[DFT (r2SCAN)] orthorhombic MnTi3 (Immm): average QTAIM charge of Ti = 0.66 e, average QTAIM charge of Mn = -1.99 e